Q: What does r²SCAN give for tetragonal Au1 Pt3 Sb4 Sr2 (#115)?
A: The real part of the dielectric function at 633 nm is -2.2 and the ε″(633 nm) is 11.

Task: estimate the r²SCAN result for orthorhombic Au1 Co1 Pd4 (#47).
Answer: real part of the dielectric function at 633 nm -14 and ε″(633 nm) 21

Task: estimate the r²SCAN result for trigonal Ag3 Mg1 Zn8 (#156).
Answer: real part of the dielectric function at 633 nm -10 and ε″(633 nm) 33

Q: What does r²SCAN give for orthorhombic Rh1 Si3 Sr2 (#69)?
A: The real part of the dielectric function at 633 nm is -1.3 and the ε″(633 nm) is 8.0.

Q: What does r²SCAN give for rhombohedral Sc2 Ti3 Zn2 (#160)?
A: The real part of the dielectric function at 633 nm is 1.3 and the ε″(633 nm) is 21.

Task: estimate the r²SCAN result for hexagonal Al5 Ba4 Ge1 Sr1 (#187).
Answer: real part of the dielectric function at 633 nm 1.5 and ε″(633 nm) 21

Task: estimate the r²SCAN result for orthorhombic Ni5 Ta2 (#72).
Answer: real part of the dielectric function at 633 nm 2.8 and ε″(633 nm) 32

Task: estimate the r²SCAN result for orthorhombic Ir4 Rh1 V1 (#65).
Answer: real part of the dielectric function at 633 nm -15 and ε″(633 nm) 47